First-principles data

Hg2Zn2S3Se [P3m1] by HSEsol → computed minimum direct band gap 0.604 eV
CdGeAs2 [Aem2] by PBE → relative energy vs. I-42d ordering 28.54 meV atom⁻¹
BaSrNF [R3m] by PBEsol → cell volume per atom 20.6 Å³ per atom
GaSb (gallium(III) antimonide) by LDA → cell volume per atom 27.8 Å³ per atom